formula  symmetry  system  theory  work function [eV]
TaVP2  Imm2  (100) surface, 9.6 Å film  PBE  4.70